Calculated properties

Crystal  Symmetry  System  Method  Volume [Å³ per atom]
trigonal ordered MoS1.75Se0.25  P3m1  at p = 2 GPa  PBE+D3(BJ)  17